DFT results

crystal, symmetry, theory, modulus of rigidity [GPa], elastic modulus (E) [GPa], Poisson's ratio σ, calculated density [g/cm^3], bulk modulus [GPa], universal elastic anisotropy (AU)
CoAuGe2, #166, r²SCAN, 31.1, 85.6, 0.38, 10.4, 109, 5.4